Calculated properties

Q: What does r²SCAN on HSE06 geometries give for N on C's site next to a vacancy of Si in 4H-SiC in P63mc (4H polytype, charge 0, spin 3/2, on the hexagonal site of C and the quasi-cubic site of Si, about Cs symmetry) (remark: a state with opposed spins is lower; not HSE06's ground state)?
A: The N↑ − N↓ summed over all C atoms is 2.81 electrons, the N↑ − N↓ summed over all N atoms is 0.06 electrons and the N↑ − N↓ summed over all Si atoms is 0.14 electrons.

Q: What does r²SCAN on HSE06 geometries give for C on O's site next to Sn on Si's site in alpha-quartz SiO2 in P3221 (charge +1, spin 1/2, about C1 symmetry) (remark: this charge is never the stable one)?
A: The N↑ − N↓ summed over all C atoms is 0.72 electrons, the N↑ − N↓ summed over all O atoms is 0.21 electrons, the N↑ − N↓ summed over all Si atoms is 0.04 electrons and the N↑ − N↓ summed over all Sn atoms is 0.02 electrons.

Task: estimate the HSE06 result for the C–Ge complex (Cᵢ–Ge_Si) in Si (q = +1, S = 1/2, approximate Cs symmetry) (remark: sensitive to the k-mesh).
Answer: N↑ − N↓ summed over all C atoms 0.57 electrons, N↑ − N↓ summed over all Ge atoms 0.00 electrons and N↑ − N↓ summed over all Si atoms 0.43 electrons